Simulation summary

Compound  Symmetry  Theory  Result
HfTiSnO6  P42nm  r2SCAN+SOC  valence spin splitting 0.00 meV; conduction spin splitting 0.00 meV
Ag₂Pt₃Pd  No. 164  r2SCAN meta-GGA  resistivity times mean free path along worst axis 24.7 ×10⁻¹⁶ Ω m²; spin polarisation of current 9 %
GaHf5S8  C2/m  r2SCAN meta-GGA  colour CIELAB (L*) 55; colour CIELAB (a*) 7; colour CIELAB (b*) -1; colour CIELAB (C*) 7
SrPd2Ga2  P4/nmm  r2SCAN meta-GGA  field gradient Vzz (Sr) 0.61 ×10²¹ V/m²; field gradient's asymmetry (Sr) 0.00; quadrupole coupling size (Sr) 4.46 MHz; highest NQR line (Sr) 0.744 MHz
BaAg2ZnIn  Imm2  r2SCAN meta-GGA  width of hyperbolic range 0.00 eV; mean interband ε2 from 800 to 2500 nm 37
TiTaInC  P-6m2  r2SCAN meta-GGA  wavelength (dip in reflectance) 600 nm; reflectance (dip in reflectance) 44 %
C₅H₉BrI₅N₅O  No. 2  r2SCAN+rVV10  energy above hull 99 meV/atom; cohesive energy 3.93 eV/atom; density 3.32 g/cm³; formation energy with spin-orbit coupling -0.270 eV/atom
Ba₅As₄  No. 64  r2SCAN+rVV10  mean electron effective mass 2.10 m_e